{"compound": "full-Heusler Ni2TiIn", "system": "after r2SCAN structural relaxation", "method": "r2SCAN + Boltzmann transport with a constant mean free path", "remark": "this method missed its lab check; the lattice has imaginary phonons at 295 K in one or more functionals; the mean Hall coefficient's sign depends on the scattering that is assumed; the bands' parts of the mean Hall coefficient nearly cancel, so unequal scattering could change even its sign", "ordinary Hall coefficient R0 in the weak-field limit at 295 K (negative for electron-like carriers) [×10⁻¹⁰ m³/C]": -0.021}
{"compound": "LiSn", "space_group": "P2/m", "system": "at the r2SCAN equilibrium geometry, lattice constants ordered b < a < c", "method": "HSE06 + Boltzmann transport with a constant relaxation time", "remark": "the same calculation in r2SCAN missed its lab check on Hall coefficients for a constant mean free path; so anisotropic that a polycrystal's value can lie far from the mean", "direction-averaged ordinary low-field Hall coefficient RH at 295 K (negative for electrons) [×10⁻¹⁰ m³/C]": 0.649}
{"compound": "C11b MoSi2", "system": "after r2SCAN structural relaxation", "method": "LAK + Boltzmann transport with a constant mean free path", "remark": "the same calculation in r2SCAN missed its lab check", "ordinary RH at 295 K (H ∥ a, low-field limit, negative if electron-like) [×10⁻¹⁰ m³/C]": -17.9, "low-field ordinary Hall coefficient RH at 295 K for B ∥ c [×10⁻¹⁰ m³/C]": 54.9, "direction-averaged ordinary low-field Hall coefficient RH at 295 K (negative for electrons) [×10⁻¹⁰ m³/C]": 6.33}
{"compound": "LuCuSi", "space_group": "P63/mmc", "system": "after r2SCAN structural relaxation", "method": "r2SCAN with spin–orbit coupling + Boltzmann transport with a constant relaxation time", "remark": "the same calculation in r2SCAN missed its lab check on Hall coefficients for a constant mean free path; the mean Hall coefficient's sign depends on the scattering that is assumed", "ordinary RH at 295 K (H ∥ a, low-field limit, negative if electron-like) [×10⁻¹⁰ m³/C]": 11.7, "low-field ordinary Hall coefficient RH at 295 K for B ∥ c [×10⁻¹⁰ m³/C]": 10.8, "direction-averaged ordinary low-field Hall coefficient RH at 295 K (negative for electrons) [×10⁻¹⁰ m³/C]": 11.4}
{"compound": "CaPd2P2", "space_group": "I4/mmm", "system": "after r2SCAN structural relaxation", "method": "LAK + Boltzmann transport with a constant mean free path", "remark": "the same calculation in r2SCAN missed its lab check; the mean Hall coefficient's sign depends on the scattering that is assumed", "ordinary RH at 295 K (H ∥ a, low-field limit, negative if electron-like) [×10⁻¹⁰ m³/C]": 0.033, "low-field ordinary Hall coefficient RH at 295 K for B ∥ c [×10⁻¹⁰ m³/C]": 0.486, "direction-averaged ordinary low-field Hall coefficient RH at 295 K (negative for electrons) [×10⁻¹⁰ m³/C]": 0.184}
{"compound": "Sr2Cu6P5", "space_group": "I4/mmm", "system": "r2SCAN structure", "method": "LAK + Boltzmann transport with a constant mean free path", "remark": "the same calculation in r2SCAN missed its lab check", "ordinary RH at 295 K (H ∥ a, low-field limit, negative if electron-like) [×10⁻¹⁰ m³/C]": 18.1, "low-field ordinary Hall coefficient RH at 295 K for B ∥ c [×10⁻¹⁰ m³/C]": 8.72, "direction-averaged ordinary low-field Hall coefficient RH at 295 K (negative for electrons) [×10⁻¹⁰ m³/C]": 15.0}
{"compound": "C14 MoBe2", "space_group": "P63/mmc", "system": "r2SCAN structure", "method": "PBEsol + Boltzmann transport with a constant relaxation time", "remark": "the same calculation in r2SCAN missed its lab check on Hall coefficients for a constant mean free path; the mean Hall coefficient's sign depends on the scattering that is assumed", "ordinary RH at 295 K (H ∥ a, low-field limit, negative if electron-like) [×10⁻¹⁰ m³/C]": -3.52, "low-field ordinary Hall coefficient RH at 295 K for B ∥ c [×10⁻¹⁰ m³/C]": 0.906, "direction-averaged ordinary low-field Hall coefficient RH at 295 K (negative for electrons) [×10⁻¹⁰ m³/C]": -2.05}
{"compound": "HfIrGe", "space_group": "Pnma", "system": "at the r2SCAN equilibrium geometry, lattice constants ordered b < a < c", "method": "PBEsol + Boltzmann transport with a constant mean free path", "remark": "the same calculation in r2SCAN missed its lab check; the mean Hall coefficient's sign depends on the scattering that is assumed", "ordinary RH at 295 K (H ∥ a, low-field limit, negative if electron-like) [×10⁻¹⁰ m³/C]": -1.42, "ordinary low-field Hall coefficient RH for B ∥ b at 295 K (negative for electrons) [×10⁻¹⁰ m³/C]": 0.930, "low-field ordinary Hall coefficient RH at 295 K for B ∥ c [×10⁻¹⁰ m³/C]": 0.233, "direction-averaged ordinary low-field Hall coefficient RH at 295 K (negative for electrons) [×10⁻¹⁰ m³/C]": -0.086}
{"compound": "Ti3Rh2In3", "space_group": "P-62m", "method": "r2SCAN + Boltzmann transport with electron-phonon scattering", "remark": "this method missed its lab check on Hall coefficients for a constant mean free path; so anisotropic that a polycrystal's value can lie far from the mean; may not be converged", "ordinary RH at 295 K (H ∥ a, low-field limit, negative if electron-like) [×10⁻¹⁰ m³/C]": 2.53, "low-field ordinary Hall coefficient RH at 295 K for B ∥ c [×10⁻¹⁰ m³/C]": -5.95, "direction-averaged ordinary low-field Hall coefficient RH at 295 K (negative for electrons) [×10⁻¹⁰ m³/C]": -0.295}
{"compound": "half-Heusler LiInSn", "space_group": "F-43m", "system": "r2SCAN structure", "method": "LAK + Boltzmann transport with a constant mean free path", "remark": "the same calculation in r2SCAN missed its lab check; its Fermi surface is small, so slight doping could change this greatly", "ordinary Hall coefficient R0 in the weak-field limit at 295 K (negative for electron-like carriers) [×10⁻¹⁰ m³/C]": -190}
{"compound": "TlCu2Se2", "space_group": "I4/mmm", "system": "r2SCAN structure", "method": "r2SCAN with spin–orbit coupling + Boltzmann transport with a constant mean free path", "remark": "the same calculation in r2SCAN missed its lab check; so anisotropic that a polycrystal's value can lie far from the mean", "ordinary RH at 295 K (H ∥ a, low-field limit, negative if electron-like) [×10⁻¹⁰ m³/C]": 2.19, "low-field ordinary Hall coefficient RH at 295 K for B ∥ c [×10⁻¹⁰ m³/C]": 3.73, "direction-averaged ordinary low-field Hall coefficient RH at 295 K (negative for electrons) [×10⁻¹⁰ m³/C]": 2.70}
{"compound": "Ca2Pd3Sb4", "space_group": "I4/mmm", "system": "after r2SCAN structural relaxation", "method": "HSE06 + Boltzmann transport with a constant relaxation time", "remark": "the same calculation in r2SCAN missed its lab check on Hall coefficients for a constant mean free path; a component's sign depends on the scattering that is assumed; may not be converged; so anisotropic that a polycrystal's value can lie far from the mean", "ordinary RH at 295 K (H ∥ a, low-field limit, negative if electron-like) [×10⁻¹⁰ m³/C]": 1.07, "low-field ordinary Hall coefficient RH at 295 K for B ∥ c [×10⁻¹⁰ m³/C]": -3.12, "direction-averaged ordinary low-field Hall coefficient RH at 295 K (negative for electrons) [×10⁻¹⁰ m³/C]": -0.322}
{"compound": "alpha-TiAu", "system": "after r2SCAN structural relaxation", "method": "r2SCAN + Boltzmann transport with a constant mean free path", "remark": "this method missed its lab check; so anisotropic that a polycrystal's value can lie far from the mean", "ordinary RH at 295 K (H ∥ a, low-field limit, negative if electron-like) [×10⁻¹⁰ m³/C]": 0.650, "low-field ordinary Hall coefficient RH at 295 K for B ∥ c [×10⁻¹⁰ m³/C]": 0.937, "direction-averaged ordinary low-field Hall coefficient RH at 295 K (negative for electrons) [×10⁻¹⁰ m³/C]": 0.746}
{"compound": "YAlGe", "space_group": "Cmcm", "system": "r²SCAN geometry, a < c < b setting", "method": "HSE06 + Boltzmann transport with a constant mean free path", "remark": "the same calculation in r2SCAN missed its lab check; a component's sign depends on the scattering that is assumed; so anisotropic that a polycrystal's value can lie far from the mean", "ordinary RH at 295 K (H ∥ a, low-field limit, negative if electron-like) [×10⁻¹⁰ m³/C]": 0.833, "ordinary low-field Hall coefficient RH for B ∥ b at 295 K (negative for electrons) [×10⁻¹⁰ m³/C]": 0.244, "low-field ordinary Hall coefficient RH at 295 K for B ∥ c [×10⁻¹⁰ m³/C]": 11.1, "direction-averaged ordinary low-field Hall coefficient RH at 295 K (negative for electrons) [×10⁻¹⁰ m³/C]": 4.07}
{"compound": "Ta3Sn", "space_group": "Pm-3n", "system": "r2SCAN structure", "method": "r2SCAN + Boltzmann transport with a constant relaxation time", "remark": "this method missed its lab check on Hall coefficients for a constant mean free path", "ordinary Hall coefficient R0 in the weak-field limit at 295 K (negative for electron-like carriers) [×10⁻¹⁰ m³/C]": 4.62}
{"compound": "Y2Ir3Ge5", "space_group": "Ibam", "system": "r²SCAN geometry, c < a < b setting", "method": "PBEsol + Boltzmann transport with a constant relaxation time", "remark": "the same calculation in r2SCAN missed its lab check on Hall coefficients for a constant mean free path", "ordinary RH at 295 K (H ∥ a, low-field limit, negative if electron-like) [×10⁻¹⁰ m³/C]": 5.55, "ordinary low-field Hall coefficient RH for B ∥ b at 295 K (negative for electrons) [×10⁻¹⁰ m³/C]": -0.328, "low-field ordinary Hall coefficient RH at 295 K for B ∥ c [×10⁻¹⁰ m³/C]": 13.9, "direction-averaged ordinary low-field Hall coefficient RH at 295 K (negative for electrons) [×10⁻¹⁰ m³/C]": 6.38}
{"compound": "ZrNi2Al5", "space_group": "I4/mmm", "system": "after r2SCAN structural relaxation", "method": "HSE06 + Boltzmann transport with a constant mean free path", "remark": "the same calculation in r2SCAN missed its lab check; so anisotropic that a polycrystal's value can lie far from the mean", "ordinary RH at 295 K (H ∥ a, low-field limit, negative if electron-like) [×10⁻¹⁰ m³/C]": 2.88, "low-field ordinary Hall coefficient RH at 295 K for B ∥ c [×10⁻¹⁰ m³/C]": 1.11, "direction-averaged ordinary low-field Hall coefficient RH at 295 K (negative for electrons) [×10⁻¹⁰ m³/C]": 2.29}
{"compound": "Ca5Ge3", "space_group": "I4/mcm", "system": "after r2SCAN structural relaxation", "method": "r2SCAN + Boltzmann transport with a constant relaxation time", "remark": "this method missed its lab check on Hall coefficients for a constant mean free path; the structure isn't fully relaxed; its Fermi surface is small, so slight doping could change this greatly; a component's sign depends on the scattering that is assumed", "ordinary RH at 295 K (H ∥ a, low-field limit, negative if electron-like) [×10⁻¹⁰ m³/C]": -185, "low-field ordinary Hall coefficient RH at 295 K for B ∥ c [×10⁻¹⁰ m³/C]": -274, "direction-averaged ordinary low-field Hall coefficient RH at 295 K (negative for electrons) [×10⁻¹⁰ m³/C]": -215}
{"compound": "Hf3Ni7", "space_group": "P-1", "system": "r2SCAN structure, axes a < b < c", "method": "PBEsol + Boltzmann transport with a constant mean free path", "remark": "the same calculation in r2SCAN missed its lab check", "direction-averaged ordinary low-field Hall coefficient RH at 295 K (negative for electrons) [×10⁻¹⁰ m³/C]": 1.21}
{"compound": "HfNiAl", "space_group": "P-62m", "system": "r2SCAN structure", "method": "LAK + Boltzmann transport with a constant relaxation time", "remark": "the same calculation in r2SCAN missed its lab check on Hall coefficients for a constant mean free path; so anisotropic that a polycrystal's value can lie far from the mean", "ordinary RH at 295 K (H ∥ a, low-field limit, negative if electron-like) [×10⁻¹⁰ m³/C]": 1.18, "low-field ordinary Hall coefficient RH at 295 K for B ∥ c [×10⁻¹⁰ m³/C]": 83.3, "direction-averaged ordinary low-field Hall coefficient RH at 295 K (negative for electrons) [×10⁻¹⁰ m³/C]": 28.6}
{"compound": "LaPtSi2", "space_group": "Cmcm", "system": "r²SCAN geometry, c < a < b setting", "method": "HSE06 + Boltzmann transport with a constant relaxation time", "remark": "the same calculation in r2SCAN missed its lab check on Hall coefficients for a constant mean free path; so anisotropic that a polycrystal's value can lie far from the mean", "ordinary RH at 295 K (H ∥ a, low-field limit, negative if electron-like) [×10⁻¹⁰ m³/C]": 3.16, "ordinary low-field Hall coefficient RH for B ∥ b at 295 K (negative for electrons) [×10⁻¹⁰ m³/C]": 0.804, "low-field ordinary Hall coefficient RH at 295 K for B ∥ c [×10⁻¹⁰ m³/C]": 3.02, "direction-averaged ordinary low-field Hall coefficient RH at 295 K (negative for electrons) [×10⁻¹⁰ m³/C]": 2.33}
{"compound": "cubic SrSi2", "system": "after r2SCAN structural relaxation", "method": "PBEsol + Boltzmann transport with a constant relaxation time", "remark": "the same calculation in r2SCAN missed its lab check on Hall coefficients for a constant mean free path; it has a gap, or nearly one, in some functional, so may be no metal", "ordinary Hall coefficient R0 in the weak-field limit at 295 K (negative for electron-like carriers) [×10⁻¹⁰ m³/C]": 93.7}
{"compound": "filled skutterudite LaOs4As12", "system": "after r2SCAN structural relaxation", "method": "r2SCAN + Boltzmann transport with a constant relaxation time", "remark": "this method missed its lab check on Hall coefficients for a constant mean free path", "ordinary Hall coefficient R0 in the weak-field limit at 295 K (negative for electron-like carriers) [×10⁻¹⁰ m³/C]": 15.4}
{"compound": "La3Tl5", "space_group": "Cmcm", "system": "at the r2SCAN equilibrium geometry, lattice constants ordered b < a < c", "method": "LAK + Boltzmann transport with a constant mean free path", "remark": "the same calculation in r2SCAN missed its lab check", "ordinary RH at 295 K (H ∥ a, low-field limit, negative if electron-like) [×10⁻¹⁰ m³/C]": -5.92, "ordinary low-field Hall coefficient RH for B ∥ b at 295 K (negative for electrons) [×10⁻¹⁰ m³/C]": -2.09, "low-field ordinary Hall coefficient RH at 295 K for B ∥ c [×10⁻¹⁰ m³/C]": -2.29, "direction-averaged ordinary low-field Hall coefficient RH at 295 K (negative for electrons) [×10⁻¹⁰ m³/C]": -3.44}